At the r²SCAN molecular dynamics level, the O PKA in InGaZnO4 (indium gallium zinc oxide) (layered, Ga/Zn-ordered structure, axes b < a < c, bonded to 3 In and 1 Zn, 182-atom cell at 0 K, kicked along [-0.12 -1 0.98], 48° from pointing at a bonded neighbour, on a line that passes 0.6 Å from the Ga atom 4.5 Å ahead, one trajectory after a recoil of 15.7 eV) (remark: may be off, as a trajectory didn't conserve energy well) shows a potential energy over the perfect crystal's (at 28.19 fs) of 9.43 eV, a potential energy over the perfect crystal's (at 41.06 fs) of 11.82 eV, a potential energy over the perfect crystal's (at 62.84 fs) of 11.49 eV, a potential energy over the perfect crystal's (at 93.63 fs) of 10.85 eV, a potential energy over the perfect crystal's (at 138.73 fs) of 10.91 eV and a potential energy over the perfect crystal's (at 209.39 fs) of 9.91 eV.